Simulation summary

PtSc2Si2 (P4/mbm) by r2SCAN -> EFG tensor eigenvalue Vzz for Pt -12.2 ×10²¹ V/m², ηQ(Pt) 0.00
Ac4AuI5 (C2/m) by r²SCAN+rVV10 -> EFG tensor eigenvalue Vzz for Au 20.1 ×10²¹ V/m², ηQ(Au) 0.86, Au quadrupolar coupling constant CQ (absolute value) 266 MHz, highest-frequency Au NQR line 148 MHz
Ag3Au4Pt (Immm) by r2SCAN -> EFG tensor eigenvalue Vzz for Pt 4.73 ×10²¹ V/m², ηQ(Pt) 0.88
Ir2La4S (C2/m) by r2SCAN -> EFG tensor eigenvalue Vzz for Ir -8.08 ×10²¹ V/m², ηQ(Ir) 0.21, Ir quadrupolar coupling constant CQ (absolute value) 159 MHz, highest-frequency Ir NQR line 80.3 MHz